First-principles data

Compound, Space group, Theory, Result
TaPd3Zn2, P4/mmm, r2SCAN, Ta 5d partial density of states at the Fermi level per eV per Ta atom 1.00; Pd 4d partial density of states at the Fermi level per eV per Pd atom 0.20; Zn 3d partial density of states at the Fermi level per eV per Zn atom 0.005
Sc4CoRu2Sn, R-3m, r2SCAN, Sc 3d partial density of states at the Fermi level per eV per Sc atom 0.29; Co 3d partial density of states at the Fermi level per eV per Co atom 0.15; Ru 4d partial density of states at the Fermi level per eV per Ru atom 0.25; Sn 5s partial density of states at the Fermi level per eV per Sn atom 0.036; Sn 5p partial density of states at the Fermi level per eV per Sn atom 0.097
Ca2AuAl3, P6_3/mmc, r2SCAN, Ca 3d partial density of states at the Fermi level per eV per Ca atom 0.31; Au 5d partial density of states at the Fermi level per eV per Au atom 0.094; Al 3p partial density of states at the Fermi level per eV per Al atom 0.21
Sr2PtCuN, P4/mmm, r2SCAN, Sr 4d partial density of states at the Fermi level per eV per Sr atom 0.14; Pt 5d partial density of states at the Fermi level per eV per Pt atom 0.012; Cu 3d partial density of states at the Fermi level per eV per Cu atom 0.20; N 2p partial density of states at the Fermi level per eV per N atom 0.37
PrPdAl, P-62m, r2SCAN, Pr 5d partial density of states at the Fermi level per eV per Pr atom 0.76; Pd 4d partial density of states at the Fermi level per eV per Pd atom 0.19; Al 3p partial density of states at the Fermi level per eV per Al atom 0.62
Fe2GeP, P2_1/c, r2SCAN, Fe 3d partial density of states at the Fermi level per eV per Fe atom 0.86; Ge 4s partial density of states at the Fermi level per eV per Ge atom 0.015; Ge 4p partial density of states at the Fermi level per eV per Ge atom 0.14; P 3p partial density of states at the Fermi level per eV per P atom 0.091
YSi, P2_1/m, r2SCAN, Y 4d partial density of states at the Fermi level per eV per Y atom 0.69; Si 3p partial density of states at the Fermi level per eV per Si atom 0.15
Cu2NiS4, Imma, r2SCAN, Cu 3d partial density of states at the Fermi level per eV per Cu atom 0.46; Ni 3d partial density of states at the Fermi level per eV per Ni atom 0.53; S 3p partial density of states at the Fermi level per eV per S atom 0.64
La2PdPtGe4, Amm2, r2SCAN, La 5d partial density of states at the Fermi level per eV per La atom 0.38; La 4f partial density of states at the Fermi level per eV per La atom 0.081; Pd 4d partial density of states at the Fermi level per eV per Pd atom 0.22; Pt 5d partial density of states at the Fermi level per eV per Pt atom 0.20; Ge 4s partial density of states at the Fermi level per eV per Ge atom 0.040; Ge 4p partial density of states at the Fermi level per eV per Ge atom 0.24
SrCo3Si2, P6/mmm, r2SCAN, Sr 4d partial density of states at the Fermi level per eV per Sr atom 0.22; Co 3d partial density of states at the Fermi level per eV per Co atom 0.59; Si 3p partial density of states at the Fermi level per eV per Si atom 0.20
Sc3CrFe8, R3m, r2SCAN, Sc 3d partial density of states at the Fermi level per eV per Sc atom 0.50; Cr 3d partial density of states at the Fermi level per eV per Cr atom 0.75; Fe 3d partial density of states at the Fermi level per eV per Fe atom 0.70
Ca2InBi3, C2/c, r2SCAN+rVV10, Ca 3d partial density of states at the Fermi level per eV per Ca atom 0.23; In 5s partial density of states at the Fermi level per eV per In atom 0.12; In 5p partial density of states at the Fermi level per eV per In atom 0.40; Bi 6s partial density of states at the Fermi level per eV per Bi atom 0.024; Bi 6p partial density of states at the Fermi level per eV per Bi atom 0.48
La8CuAu2, C2/m, r2SCAN, La 5d partial density of states at the Fermi level per eV per La atom 0.88; La 4f partial density of states at the Fermi level per eV per La atom 0.12; Cu 3d partial density of states at the Fermi level per eV per Cu atom 0.10; Au 5d partial density of states at the Fermi level per eV per Au atom 0.062
NbNi2TeSe2, P21/m, r2SCAN+rVV10, Ni 3d partial density of states at the Fermi level per eV per Ni atom 0.72; Nb 4d partial density of states at the Fermi level per eV per Nb atom 0.42; Te 5s partial density of states at the Fermi level per eV per Te atom 0.008; Te 5p partial density of states at the Fermi level per eV per Te atom 0.36; Se 4p partial density of states at the Fermi level per eV per Se atom 0.30
TiTaAl6, P4/mmm, r2SCAN, Ti 3d partial density of states at the Fermi level per eV per Ti atom 0.83; Ta 5d partial density of states at the Fermi level per eV per Ta atom 0.56; Al 3p partial density of states at the Fermi level per eV per Al atom 0.079
ScZr2Au3, Cmmm, r2SCAN, Sc 3d partial density of states at the Fermi level per eV per Sc atom 0.73; Zr 4d partial density of states at the Fermi level per eV per Zr atom 0.97; Au 5d partial density of states at the Fermi level per eV per Au atom 0.096
Cu3(P2O7)2, P21/c, r2SCAN, Cu 3d partial density of states at the Fermi level per eV per Cu atom 0.39; P 3p partial density of states at the Fermi level per eV per P atom 0.009; O 2p partial density of states at the Fermi level per eV per O atom 0.081
LaBi2RuO8, Cmmm, r2SCAN, La 5d partial density of states at the Fermi level per eV per La atom 0.040; La 4f partial density of states at the Fermi level per eV per La atom 0.016; Bi 6s partial density of states at the Fermi level per eV per Bi atom 0.075; Bi 6p partial density of states at the Fermi level per eV per Bi atom 0.062; Ru 4d partial density of states at the Fermi level per eV per Ru atom 1.13; O 2p partial density of states at the Fermi level per eV per O atom 0.20
Zr2PI2, P-3m1, r2SCAN+rVV10, Zr 4d partial density of states at the Fermi level per eV per Zr atom 0.48; P 3p partial density of states at the Fermi level per eV per P atom 0.025; I 5p partial density of states at the Fermi level per eV per I atom 0.064
CaCo2B2, Fddd, r2SCAN, Ca 3d partial density of states at the Fermi level per eV per Ca atom 0.11; Co 3d partial density of states at the Fermi level per eV per Co atom 0.28; B 2p partial density of states at the Fermi level per eV per B atom 0.12
ScCo2GeC, Cmcm, r2SCAN, Sc 3d partial density of states at the Fermi level per eV per Sc atom 0.28; Co 3d partial density of states at the Fermi level per eV per Co atom 0.48; Ge 4s partial density of states at the Fermi level per eV per Ge atom 0.012; Ge 4p partial density of states at the Fermi level per eV per Ge atom 0.12; C 2p partial density of states at the Fermi level per eV per C atom 0.16
Sc2Rh5Ga, Pbam, r2SCAN, Sc 3d partial density of states at the Fermi level per eV per Sc atom 0.30; Rh 4d partial density of states at the Fermi level per eV per Rh atom 0.76; Ga 4s partial density of states at the Fermi level per eV per Ga atom 0.042; Ga 4p partial density of states at the Fermi level per eV per Ga atom 0.33
Mg3Pd2Sn3, Cmcm, r2SCAN, Pd 4d partial density of states at the Fermi level per eV per Pd atom 0.24; Sn 5s partial density of states at the Fermi level per eV per Sn atom 0.054; Sn 5p partial density of states at the Fermi level per eV per Sn atom 0.68
Ca2Ni4ZnGe3, P-4m2, r2SCAN, Ca 3d partial density of states at the Fermi level per eV per Ca atom 0.38; Ni 3d partial density of states at the Fermi level per eV per Ni atom 0.64; Zn 3d partial density of states at the Fermi level per eV per Zn atom 0.013; Ge 4s partial density of states at the Fermi level per eV per Ge atom 0.041; Ge 4p partial density of states at the Fermi level per eV per Ge atom 0.55
Zr2PdAu, P4/mmm, r2SCAN, Zr 4d partial density of states at the Fermi level per eV per Zr atom 1.40; Pd 4d partial density of states at the Fermi level per eV per Pd atom 0.29; Au 5d partial density of states at the Fermi level per eV per Au atom 0.14
La2Pd2GeSb, P-6m2, r2SCAN, Sb 5p partial density of states at the Fermi level per eV per Sb atom 0.32
Co4AuAl5, P4/mmm, r2SCAN, Co 3d partial density of states at the Fermi level per eV per Co atom 0.34; Au 5d partial density of states at the Fermi level per eV per Au atom 0.065; Al 3p partial density of states at the Fermi level per eV per Al atom 0.12
Sc2MoFe3, P63/mmc, r2SCAN, Sc 3d partial density of states at the Fermi level per eV per Sc atom 0.77; Mo 4d partial density of states at the Fermi level per eV per Mo atom 0.76; Fe 3d partial density of states at the Fermi level per eV per Fe atom 0.66
Y8SiP3Te4, R-3m, r2SCAN+rVV10, Y 4d partial density of states at the Fermi level per eV per Y atom 0.56; Si 3p partial density of states at the Fermi level per eV per Si atom 0.10; P 3p partial density of states at the Fermi level per eV per P atom 0.058; Te 5s partial density of states at the Fermi level per eV per Te atom 0.003; Te 5p partial density of states at the Fermi level per eV per Te atom 0.080
Hf5ZrAl3, P6_3/mcm, r2SCAN, Hf 5d partial density of states at the Fermi level per eV per Hf atom 0.98; Zr 4d partial density of states at the Fermi level per eV per Zr atom 1.06; Al 3p partial density of states at the Fermi level per eV per Al atom 0.20
NbAu3, P4/mmm, r2SCAN, Nb 4d partial density of states at the Fermi level per eV per Nb atom 1.20; Au 5d partial density of states at the Fermi level per eV per Au atom 0.12
Ba5RhAg2, C2/c, r2SCAN, Ba 5d partial density of states at the Fermi level per eV per Ba atom 0.79; Rh 4d partial density of states at the Fermi level per eV per Rh atom 0.17; Ag 4d partial density of states at the Fermi level per eV per Ag atom 0.018